Simulation summary

When the (001) facet of monoclinic potassium dichloroiodate (C2/c, #15) (film thickness 13.0 Å) is calculated with sX-LDA (remark: doubtful: it includes the strain energy of another functional's geometry), the surface energy is 0.09 J/m2.
We ran MACE-MPA-0+D3(BJ) (machine-learned potential) on the (110) facet of tetragonal AlInSc2N4 (P4/mmm, #123) (film thickness 6.7 Å) and found that its surface energy is 1.36 J/m2.
We ran PET-OMat-S (machine-learned potential) on the (010) facet of monoclinic PdTi (P21/m, #11) (film thickness 11.3 Å) (remark: doubtful) and found that its surface energy is 1.59 J/m2.
When the (001) facet of B1 chromium nitride (film thickness 18.2 Å) is calculated with PBEsol+SOC (remark: not the ground state; doubtful: it includes the strain energy of another functional's geometry), the surface energy is 1.47 J/m2.
When the (11-20) facet of trigonal SnPb2STe2 (P-3m1, #164) (film thickness 4.4 Å) is calculated with SevenNet-l3i5 (machine-learned potential), the surface energy is 0.15 J/m2.
When the (10-11) facet of rhombohedral In4Ni2Mg (R-3m, #166) (film thickness 11.1 Å) is calculated with PET-OMat-S (machine-learned potential), the surface energy is 0.68 J/m2.
When the (100) facet of monoclinic Mo2Sb3 (C2/m, #12) (film thickness 17.8 Å) is calculated with MACE-MPA-0 (machine-learned potential), the surface energy is 0.59 J/m2.
When the (10-10) facet of rhombohedral cesium dibromoiodide (R-3m, #166) (film thickness 7.4 Å) is calculated with DFT-r2SCAN, the surface energy is 0.11 J/m2.
When the (10-10) facet of hexagonal AlNi5 (P-62m, #189) (film thickness 11.2 Å) is calculated with DFT-PBEsol, the surface energy is 2.80 J/m2.
When the (101) facet of tetragonal PdNb2Zr2 (I4/mmm, #139) (film thickness 13.1 Å) is calculated with BEEF-vdW (remark: doubtful: it includes the strain energy of another functional's geometry), the surface energy is 2.21 J/m2.
When the (100) facet of orthorhombic bismuth cobaltite (Pnma, #62) (film thickness 10.9 Å) is calculated with HSE12+SOC (remark: doubtful: it includes the strain energy of another functional's geometry), the surface energy is 0.98 J/m2.
We ran HISS on the (110) facet of tetragonal CoRh4 (I4/m, #87) (film thickness 12.5 Å) (remark: doubtful: it includes the strain energy of another functional's geometry) and found that its surface energy is 1.82 J/m2.
We ran SevenNet-0 (machine-learned potential) on the (001) surface of IrPd8 (I4/mmm) (3.9 Å film) and found that its surface energy is 1.39 J/m2.
When the (010) facet of orthorhombic Cd6SSe5 (Cmmm, #65) (film thickness 16.8 Å) is calculated with PET-MAD-S 1.6 (machine-learned potential), the surface energy is 0.27 J/m2.
When the (110) facet of tetragonal La4CaTe5 (I4/mmm, #139) (film thickness 12.7 Å) is calculated with DFT-r2SCAN, the surface energy is 0.42 J/m2.
When the (11-20) facet of rhombohedral Al2Cu3Pt2 (R3m, #160) (film thickness 5.5 Å) is calculated with DFT (LDA) (remark: doubtful: it includes the strain energy of another functional's geometry), the surface energy is 2.04 J/m2.
We ran vdW-DF2 on the (10-10) facet of hexagonal Ga3RhY2 (P63/mmc, #194) (film thickness 9.4 Å) (remark: doubtful: it includes the strain energy of another functional's geometry) and found that its surface energy is 0.72 J/m2.
We ran MS1 on the (100) facet of tetragonal AgAuPdY (I-4m2, #119) (film thickness 4.2 Å) (remark: doubtful: it includes the strain energy of another functional's geometry) and found that its surface energy is 1.14 J/m2.
When the (11-20) facet of hexagonal GaHf4AsN2 (P-6m2, #187) (film thickness 6.6 Å) is calculated with PET-OMAD-S (machine-learned potential), the surface energy is 1.75 J/m2.
We ran DFT-r2SCAN on the (010) surface of Cs2TlSb (Imm2) (9.4 Å film) and found that its surface energy is 0.25 J/m2.
When the (010) surface of Bi3AsS3 (P21/m) (6.2 Å film) is calculated with DFT-r2SCAN, the surface energy is 0.57 J/m2.
We ran HSE12s on the (100) facet of tetragonal GaCoFe (I4mm, #107) (film thickness 7.1 Å) (remark: doubtful: it includes the strain energy of another functional's geometry) and found that its surface energy is 1.29 J/m2.
We ran r²SCAN+SOC on the (100) surface of Pd8AgZn2 (C2/m) (19.6 Å film) (remark: doubtful: it includes the strain energy of another functional's geometry) and found that its surface energy is 1.69 J/m2.
We ran SevenNet-l3i5 (machine-learned potential) on the (100) facet of orthorhombic PdIrGe2 (Pmn21, #31) (film thickness 3.6 Å) and found that its surface energy is 0.74 J/m2.
When the (10-10) facet of hexagonal AlAg5 (P-62m, #189) (film thickness 12.8 Å) is calculated with PET-OMat-S (machine-learned potential), the surface energy is 0.89 J/m2.
We ran DFT-HSE06 on the (111) facet of cubic InTi3 (Pm-3m, #221) (film thickness 4.7 Å) (remark: doubtful: it includes the strain energy of another functional's geometry) and found that its surface energy is 1.78 J/m2.
We ran DFT-r2SCAN on the (001) surface of Ta4NbC5 (I4/m) (6.7 Å film) and found that its surface energy is 1.64 J/m2.
We ran DFT-HSE06 on the (100) facet of monoclinic Nb2Te3 (C2/m, #12) (film thickness 18.6 Å) (remark: doubtful: it includes the strain energy of another functional's geometry) and found that its surface energy is 0.02 J/m2.
When the (101) facet of tetragonal Sn4AuIr (P4/mmm, #123) (film thickness 15.0 Å) is calculated with r²SCAN+SOC (remark: doubtful: it includes the strain energy of another functional's geometry), the surface energy is 0.54 J/m2.
When the (10-10) surface of CaLa2Ag6 (P6/mmm) (21.4 Å film) is calculated with vdW-DF-cx (remark: doubtful: it includes the strain energy of another functional's geometry), the surface energy is 1.26 J/m2.
When the (100) facet of orthorhombic CoIr3 (Imm2, #44) (film thickness 4.0 Å) is calculated with BEEF-vdW (remark: doubtful: it includes the strain energy of another functional's geometry), the surface energy is 2.84 J/m2.
When the (010) facet of monoclinic Mo5Nb (C2/m, #12) (film thickness 8.9 Å) is calculated with r²SCAN+SOC (remark: doubtful: it includes the strain energy of another functional's geometry), the surface energy is 2.93 J/m2.